Simulation summary

According to r2SCAN+rVV10, CF3COOH adsorbed on dried amorphous SiO2, with strained, exposed Si and 1.4 free OH per nm² (coverage 0.69 per nm², intact) (remark: this method missed its lab check; one small patch, and a learned potential made the glass; the surface is metastable, as it has a lower form; at best metastable, as a reacted form is lower in r2SCAN+rVV10) has an E_ads (negative for stable adsorption) of -1.04 eV.

According to LAK on r2SCAN geometries, an O atom (bonded to 2 Ga and 1 Zn; 3.69 Å from the defect) at interstitial H (charge +1; as a hydroxyl; nearest metals Ga at 2.6 Å, Zn at 2.7 Å, In at 2.7 Å, In at 3.0 Å and In at 3.0 Å) in amorphous InGaZnO4 (cooled at 270 K/ps) (remark: such values missed their lab check; a learned potential made the glass; includes a lasting rearrangement of the glass) has a C_Q (e²qQ/h) of ¹⁷O of 4.28 MHz.

At the r2SCAN+rVV10 level, Si2H6 on hydroxylated m-HfO2(-111) (2.3 terminal OH, 2.3 bridging OH, 2.3 H2O per nm²) (molecularly adsorbed at 0.76 per nm²) shows a distortion energy of the surface on adsorption of 0.03 eV, an adsorbate distortion energy of 0.02 eV, an interaction term of the adsorption energy, with adsorbate and surface in their deformed geometries of -0.58 eV and an adsorption energy contribution from nonlocal vdW correlation of -0.31 eV.

At the RPBE//r2SCAN+rVV10 level, the reaction SiH2Cl* → SiH2* + Cl* (decomposition of an adsorbed fragment; the group's Cl moves to a surface Si atom that is three or more bonds from its site, and its Si atom bonds to a surface Si atom that is two bonds from its site) at the two atoms of one dimer (Si-SiH2Cl and Si-Cl) on Si(001)-(2×1) with no spectator adsorbates around the reaction site (surface supercell of 2.36 nm²) (remark: not checked against measurements) shows a reaction energy to the product at the most stable site found of -0.65 eV.

According to GGA-PBEsol, Cr on Ru's site next to a vacancy of Ru in hcp Ru (P63/mmc) (in the lowest form on its migration path) has a solute local moment of 0.0 Bohr magnetons and a defect-induced change in total magnetic moment of 0.0 Bohr magnetons.